First-principles data

Crystal	Space group	Case	Theory	Remark	Result
Fe4Mn3	No. 107	-	GGA-PBEsol	doubtful	volume 10 Å³ per atom
(111) Ca6OSn2 surface	No. 225	11.2 Å thin film	GGA-PBEsol	-	surface energy 0.9 J m-2
InMnGaF6	P312	(11-20) surface, 5.4 Å film	HSE	-	mean distance to the closest neighbouring atom 1.916 angstrom; film thickness (nucleus to nucleus) 6.025 angstrom; minimum distance between any two atoms 1.805 angstrom
(10-11) NiSiTa surface	No. 166	6.6 Å thin film	GGA-PBEsol	-	surface energy 2.4 J m-2
Cd3Mg3S4Te2	No. 8	-	DD-r2SCANH	-	computed max. energy gap near E_F 2.347 eV; computed gap between the highest occupied and lowest unoccupied levels 2.347 eV
PdHg	P213	(001) surface, 10.4 Å film	r²SCAN	-	surface energy 0.8 J m-2
Ag2In2GaSn3	C222	-	AM05	-	electronic density of states near the Fermi level (within about 0.4 eV) 0.374 states/eV per atom
B4Nb3	No. 12	Hf_Nb center (7-fold site), substitution level 1/15	HSE	-	electronic density of states near the Fermi level (within about 0.4 eV) 0.236 states/eV per atom
(11-20) GeMnPt surface	No. 187	6.4 Å thin film	MS-B86bl	doubtful: it includes the strain energy of another functional's geometry	surface energy 1.3 J m-2
CaPb4S5	No. 71	neutral V_Pb center (site 1 of 2), 30-atom cell, chemical potentials of the pure elements	r²SCAN	-	E_form 2.7 eV
(10-11) Ag4In surface	No. 166	10.3 Å thin film	r²SCAN	-	work function Φ 4.0 eV
Pb3Se2Te	No. 10	neutral V_Te center, 24-atom supercell	GW (G0W0@r2SCAN)	-	computed max. energy gap near E_F 0.280 eV; computed gap between the highest occupied and lowest unoccupied levels 0.208 eV
Co2Cu3Pt2	No. 160	-	r2SCAN+rVV10	-	electronic density of states near the Fermi level (within about 0.4 eV) 0.642 states/eV per atom; spin polarisation in the vicinity of the Fermi level -49.17 %; highest spin magnetic moment among all atomic sites 2.087 μB
ScVCr2O6	R3	neutral Sc-on-Cr antisite (site 2 of 2), 40-atom cell	vdW-DF2	-	total spin moment m_s of the cell 13 μB; highest spin magnetic moment among all atomic sites 2.643 μB
(10-10) CN2Zr6 surface	No. 162	19.6 Å thin film	DFT-LDA	-	work function Φ 3.3 eV
Ag2MnSnS4	I-4	Bi substituting for Sn, 1 in 4	r²SCAN	-	unit-cell parameter a 5.833 angstrom; unit cell dimension c 11.23 angstrom; doped-site bond distance d_avg, averaged over the 4 nearest neighbours 2.620 angstrom; relative variation of the volume per atom 1.175 %
(101) GeTh2 surface	No. 140	4.6 Å thin film	r2SCAN+rVV10	-	electronic density of states near the Fermi level (within about 0.2 eV) 0.916 states/eV per atom
LuO6ScY2	No. 187	neutral V_O center (next to 3 Sc), 30-atom cell, chemical potentials of the pure elements	GGA-PBEsol	-	E_form 6.2 eV
Al3La2Pd4Zn	No. 21	Tl_Al center (4-fold site), substitution level 1/9	HSE	doubtful: it relaxed to a cell whose proportions differ from the given one's by over 8%	substitution energy E_sub 0.8 eV
Cl5Cs2FIr	No. 107	neutral V_Cl center (site 1 of 2), 36-atom supercell	r²SCAN	-	average nearest-neighbor outward relaxation at the defect site 0.145 angstrom; maximum change in position of a host atom 0.145 angstrom
RuFeP4	P2/m	(110) surface, 9.7 Å film	HISS	-	ionisation energy 5.2 eV
Ti3Pd3Si2Ge	P-6	-	r²SCAN	-	E_f -0.8 eV per atom
(010) CuMnPt3 surface	No. 63	9.2 Å thin film	PBEsol+DMFT	not the ground state	largest long-lived d-shell local moment in the paramagnetic state 3.866 μB; largest equal-time local magnetic moment of any d shell 3.986 μB
Cs6Li6Fe6AsS11	P1	-	GGA-PBEsol	-	highest spin magnetic moment among all atomic sites 3.145 μB